{"compound": "chalcopyrite cadmium silicon diarsenide", "method": "r2SCAN", "relative energy of the α-NaFeO2-type form [meV per atom]": 272}
{"compound": "chalcopyrite BeGeAs2", "method": "r2SCAN", "relative energy of the α-NaFeO2-type form [meV per atom]": 476}